Simulation summary

With DFT-r2SCAN, we obtain for the (10$\bar{1}$3) surface plane of Sc$_4$SbS$_3$ (space group No. 194) an E$_{surf}$ of 0.9 J/m^2.
Calculations on the (10$\bar{1}$0) surface plane of Zr$_2$P (space group No. 189) with DFT-r2SCAN yield an E$_{surf}$ of 1.5 J/m^2.
Calculations on the (112) surface plane of Ba$_2$Bi (space group No. 139) with r2SCAN+rVV10 yield an E$_{surf}$ of 0.5 J/m^2.
Calculations on the (120) surface of NiV2O6 (space group P-1) with r2SCAN+U+rVV10 (remark: perhaps lowered by a distortion) yield an E$_{surf}$ of 1.0 J/m^2.
With DFT-r2SCAN, we obtain for the (112) surface of SrMnPF (space group P4/nmm) an E$_{surf}$ of 1.0 J/m^2.
With DFT-r2SCAN, we obtain for the (100) surface of TiTa3N4 (space group Pm-3m) an E$_{surf}$ of 1.2 J/m^2.
With r2SCAN+rVV10, we obtain for the (01$\bar{1}$2) surface plane of Ta$_4$Nb$_4$Ru (space group No. 146) an E$_{surf}$ of 3.1 J/m^2.
Calculations on the (11$\bar{2}$) surface plane of Sr$_3$La(CN$_2$)$_2$F$_5$ (space group No. 8) with r2SCAN+rVV10 (remark: may be polar) yield an E$_{surf}$ of 1.2 J/m^2.
With r2SCAN+rVV10, we obtain for the (112) surface plane of BaZnBiAs (space group No. 139) (remark: perhaps lowered by a distortion) an E$_{surf}$ of 0.7 J/m^2.
With DFT-r2SCAN, we obtain for the (011) surface plane of Sc$_5$Se$_3$ (space group No. 62) an E$_{surf}$ of 0.7 J/m^2.
Calculations on the (101) surface plane of MnPd$_4$Au$_3$ (space group No. 139) with DFT-r2SCAN yield an E$_{surf}$ of 1.3 J/m^2.
With DFT-r2SCAN, we obtain for the (121) surface plane of CuInSnSe$_4$ (space group No. 74) an E$_{surf}$ of 0.4 J/m^2.
With DFT-r2SCAN, we obtain for the (101) surface plane of Sr$_3$GeO$_5$ (space group No. 140) an E$_{surf}$ of 0.9 J/m^2.
Calculations on the (01$\bar{1}$2) surface plane of Pd$_{25}$Ge$_9$ (space group No. 147) with r2SCAN+rVV10 yield an E$_{surf}$ of 1.8 J/m^2.
With r2SCAN+rVV10, we obtain for the (131) surface plane of CClF$_3$ (space group No. 36) an E$_{surf}$ of 0.1 J/m^2.
Calculations on the (331) surface plane of ZrNi$_4$Zn (space group No. 216) (spin polarisation off) with DFT-r2SCAN yield an E$_{surf}$ of 2.3 J/m^2.